Ta<sub>2</sub>RuPtSn<sub>2</sub> (space group I-42d) by r²SCAN => computed energy band gap 1.1 eV
TlTaV<sub>2</sub>O<sub>8</sub> (space group Pnma) by HSE => computed energy band gap 3.9 eV